[PBE] tetragonal Fe2CoPd (P4/mmm, #123): total magnetic moment per atom = 1.93 μ_B/atom
[HSE06] cubic Cu3Sn4O12 (Im-3, #204): total magnetic moment per atom = 0.05 μ_B/atom
[rev-vdW-DF2] VMoO5 (P4/n), +2.4% biaxial strain in the (001) plane: total magnetic moment per atom = 0.09 μ_B/atom
[PBEsol] LiFe6Ge4 (R-3m), -0.75% biaxial strain in the (0001) plane: total magnetic moment per atom = 0.84 μ_B/atom
[PBEsol] CoCrS2Br2, two-dimensional crystal: total magnetic moment per atom = 0.49 μ_B/atom
[PBEsol] La2RuCuSb4 (P-4m2), -0.5% biaxial strain in the (100) plane: total magnetic moment per atom = 0.00 μ_B/atom
[LDA] cubic MnNiS2 (Fd-3m, #227): total magnetic moment per atom = 0.72 μ_B/atom
[PBE] rhombohedral Co2OS (R3m, #160): total magnetic moment per atom = 0.00 μ_B/atom
[r2SCAN] rhombohedral CdMnS2 (R3m, #160) (remark: not the ground state): total magnetic moment per atom = 1.25 μ_B/atom
[PBEsol] tetragonal Y2Ti2O3S3 (P-4m2, #115): total magnetic moment per atom = 0.08 μ_B/atom
[PW91] orthorhombic WTi2VO8 (Pmmm, #47): total magnetic moment per atom = 0.17 μ_B/atom
[PBEsol] tetragonal MoFe2Al (I4/mmm, #139): total magnetic moment per atom = 0.00 μ_B/atom